PBEsol run on K2CaIBr3 (No. 8), +3% axial strain in the [010] direction finished: volume = 34.3 Å³/atom
PBEsol run on Ca3Mg (No. 221) finished: volume = 35.3 Å³/atom
PET-OMat-S (machine-learned potential) run on CaAg3Zn2 (No. 191) finished: volume = 20.2 Å³/atom
r2SCAN run on LaNb2Al4 (No. 139) finished: volume = 19.4 Å³/atom
r2SCAN run on SrMoF6 (No. 149) finished: volume = 16.8 Å³/atom
PBEsol run on La2Ni2Al (No. 71) finished: volume = 20.0 Å³/atom
PET-OMAD-S (machine-learned potential) run on AgAl4 (No. 166) finished: volume = 16.2 Å³/atom
vdW-DF3-opt2 run on InGa2Al3As6 (No. 156) finished: volume = 24.1 Å³/atom